Q: What does DFT-HSE06 give for substitutional vanadium on the Bi site in SrBi6O20P4 (P-1, triclinic) (Wyckoff position 2i (0.33, 0.13, 0.51))?
A: The (-/2-) defect level above the top of the valence band is 4.48 eV and the (-/2-) defect level below the bottom of the conduction band is 0.45 eV.

Q: What does DFT-HSE06 give for Fe on Li's site in LiBaAs (P-6m2)?
A: The (+/0) defect level above the top of the valence band is 1.09 eV and the (+/0) defect level below the bottom of the conduction band is 0.14 eV.